Simulation summary

[HSE06 hybrid DFT] gallium nitride, (Li_Ga–Fe_Ga) defect complex, charge 0, spin 5/2, about C1 symmetry, nucleus: Ga with 4 N at 1.93 to 1.96 Å, 3.2 Å from the atom with the most spin (remark: the ground state is unsure; may be spin-contaminated; the isotropic part lacks core polarization): principal value of A(⁶⁹Ga) closest to zero = 16.9 MHz, ⁶⁹Ga principal hyperfine coupling constant (second largest in magnitude) = 17.5 MHz, principal value of A(⁶⁹Ga) with the greatest magnitude = 22.5 MHz